Simulation summary

crystal	space group	system	theory	remark	quadrupole interaction constant eQV_zz/h for zirconium-91 [MHz]
monoclinic ZrO2	P21/c	Cl on O's site next to a vacancy of O, charge +2, spin 1/2, on the O site with 3 Zr at a mean 2.09 Å and the O site with 3 Zr at a mean 2.09 Å, about C1 symmetry, nucleus: Zr with 6 O at 2.03 to 2.28 Å, 3.48 Å from the atom with the most spin	PBEsol on HSE06 geometries	not checked against measurements	-55.8